Y3Mg5 (Cmmm)
functional: r2SCAN+SOC
average DOS within approximately ±0.4 eV of the Fermi level: 0.765 states/eV per atom

Ga2B3N3As2 (Cm)
functional: PBEsol+D3(BJ)
average DOS within approximately ±0.4 eV of the Fermi level: 0.155 states/eV per atom

MoWTi2S8 (Imm2)
functional: GFN1-xTB (tight binding)
remark: doubtful: the average over energy may be far from the value at the Fermi level itself, and can even change the other way
average DOS within approximately ±0.4 eV of the Fermi level: 0.467 states/eV per atom

Sn2Rh (I4/mcm), Cd(Sn) center, 1 in every 16 substituted
functional: N12
average DOS within approximately ±0.4 eV of the Fermi level: 0.440 states/eV per atom

Pt3Fe2 (Fdd2), neutral V(Pt) center (site 2 of 2), supercell size: 30 atoms
functional: PBEsol
average DOS within approximately ±0.4 eV of the Fermi level: 0.896 states/eV per atom
spin polarization ratio near the Fermi energy: -46.16 %
total magnetization of the cell: 42.4 μB
largest atomic spin magnetic moment: 3.085 μB

Pd5Nb4 (I4/mmm), neutral V(Pd) center (next to 4 Nb and 8 Pd), supercell size: 27 atoms
functional: r²SCAN
average DOS within approximately ±0.4 eV of the Fermi level: 0.797 states/eV per atom

TaTiGe (I4/mmm)
functional: HSE06
average DOS within approximately ±0.4 eV of the Fermi level: 0.417 states/eV per atom

CoRuMgGe (F-43m), neutral V(Mg) center, supercell size: 32 atoms
functional: r²SCAN
average DOS within approximately ±0.4 eV of the Fermi level: 0.706 states/eV per atom

Zn5NbHf4 (P4/mmm), neutral V(Zn) center (site 3 of 3), supercell size: 40 atoms
functional: PBEsol
average DOS within approximately ±0.4 eV of the Fermi level: 0.649 states/eV per atom

AlV3Zr2 (R-3m), neutral v(Al) center, supercell size: 24 atoms
functional: PBEsol
average DOS within approximately ±0.4 eV of the Fermi level: 1.622 states/eV per atom

Al3Cu2Sr (P6/mmm)
functional: r²SCAN
remark: doubtful
average DOS within approximately ±0.4 eV of the Fermi level: 0.311 states/eV per atom

Mo2VZr3Ge4 (Amm2)
functional: LAK
average DOS within approximately ±0.4 eV of the Fermi level: 0.506 states/eV per atom

GaRu3Ti2 (P4/mmm)
functional: HSE06
remark: doubtful
average DOS within approximately ±0.4 eV of the Fermi level: 0.286 states/eV per atom

Sr4SbP2 (I-42d), In(Sb) center, 1 in every 4 substituted
functional: MS1
average DOS within approximately ±0.4 eV of the Fermi level: 0.300 states/eV per atom

PbZn2AgBa (Imm2)
functional: r²SCAN
average DOS within approximately ±0.4 eV of the Fermi level: 0.451 states/eV per atom

RhNbTaTi (P4mm), Au(Rh) center, with 25% gold
functional: vdW-DF-cx
average DOS within approximately ±0.4 eV of the Fermi level: 0.857 states/eV per atom

Pd6PtCr (P4/mmm), neutral V(Pd) center (site 2 of 2), supercell size: 32 atoms
functional: PBEsol
average DOS within approximately ±0.4 eV of the Fermi level: 1.323 states/eV per atom
spin polarization ratio near the Fermi energy: 30.49 %
largest atomic spin magnetic moment: 2.798 μB

niobium digermanide (NbGe2) (P3212), Zn(Ge) center, 1 in every 18 substituted
functional: PBEsol
average DOS within approximately ±0.4 eV of the Fermi level: 0.340 states/eV per atom

A15 Ti3Ir (Pm-3n), Re substituting for Ir, 1 in 8
functional: optB88-vdW
average DOS within approximately ±0.4 eV of the Fermi level: 1.405 states/eV per atom

GaHf3C (Cmcm), neutral V(C) center, supercell size: 30 atoms
functional: HSE12s
average DOS within approximately ±0.4 eV of the Fermi level: 0.452 states/eV per atom

Ti6CSb2 (P-62m), Cl(C) center, 1 in every 6 substituted
functional: r2SCAN+D3(BJ)
average DOS within approximately ±0.4 eV of the Fermi level: 0.839 states/eV per atom

AlCu4Sc (F-43m), Ge(Al) center, 1 in every 4 substituted
functional: r²SCAN
average DOS within approximately ±0.4 eV of the Fermi level: 0.269 states/eV per atom

GaIn3P2Sb2 (R3m), neutral V(In) center (next to 4 P), supercell size: 32 atoms
functional: HSE06
average DOS within approximately ±0.4 eV of the Fermi level: 0.234 states/eV per atom

ZnPtIrMg (F-43m)
functional: PBEsol
average DOS within approximately ±0.4 eV of the Fermi level: 0.295 states/eV per atom